| formula | space group | case | method | remark | result |
|---|---|---|---|---|---|
| monoclinic HfO2 | P21/c | Ti on Hf's site, charge -1, spin 1/2, about C1 symmetry, nucleus: Ti with 7 O at 2.03 to 2.32 Å, part of the defect and with the most spin | r2SCAN on HSE06 geometries | not checked against measurements | quadrupole coupling eQVzz/h of ⁴⁷Ti 59.9 MHz |
| rutile (titanium dioxide) | - | H at an interstitial site, charge 0, spin 1/2, about C1 symmetry, nucleus: Ti with 6 O at 1.88 to 2.02 Å, 2.83 Å from the atom with the most spin | PBEsol on HSE06 geometries | not checked against measurements | quadrupole coupling eQVzz/h of ⁴⁷Ti 23.1 MHz |
| 4H-SiC | P63mc | interstitial Ti, 4H polytype, charge +2, spin 1, about C3v symmetry, nucleus: Ti with 6 C at 2.09 to 2.34 Å and 6 Si at 2.22 to 2.53 Å, part of the defect and with the most spin | HSE | not checked against measurements | quadrupole coupling eQVzz/h of ⁴⁷Ti 36.6 MHz; field-gradient asymmetry η 0.00 |
| antiferrodistortive strontium titanate | - | vacancy–vacancy defect pair (Va(O)–Va(Sr)), charge +1, spin 1/2, on the O site with 4 Sr and 2 Ti at a mean 2.49 Å, about C1 symmetry, nucleus: Ti with 5 O at 1.76 to 1.93 Å, 1.93 Å from the atom with the most spin | r2SCAN on HSE06 geometries | this charge is never the stable one; some of the distortion may be the host's own | quadrupole coupling eQVzz/h of ⁴⁷Ti 54.7 MHz; net spin on the atom (in its Voronoi cell) -0.038 electrons |